Calculated properties

- RbAgSiCl₆ (space group P312), at a pressure of 1 GPa: DFT-r2SCAN onset of strong absorption (10 per μm) 5.473 eV, reflectance at 589 nm 7.872 %, refractive index at 589 nm 1.780, extinction coefficient at 589 nm 0.000, refractive index at 193 nm 2.119, extinction coefficient at 193 nm 0.357
- Al₃GaO₄ (aluminum gallium oxide) (space group C2): DFT-PBEsol onset of strong absorption (10 per μm) 2.530 eV, reflectance at 589 nm 17.82 %, refractive index at 589 nm 2.461, extinction coefficient at 589 nm 0.000, refractive index at 193 nm 2.106, extinction coefficient at 193 nm 0.803
- CsKSF6 (space group P312), on the lattice of CsKSeF6: DFT-PBEsol onset of strong absorption (10 per μm) 4.034 eV, reflectance at 589 nm 6.136 %, refractive index at 589 nm 1.659, extinction coefficient at 589 nm 0.000, refractive index at 193 nm 1.923, extinction coefficient at 193 nm 0.382
- Zn2Hg2Se3S (space group Pm): DFT-HSE06 onset of strong absorption (10 per μm) 2.679 eV, reflectance at 589 nm 21.05 %, refractive index at 589 nm 2.661, extinction coefficient at 589 nm 0.280, refractive index at 193 nm 2.752, extinction coefficient at 193 nm 1.717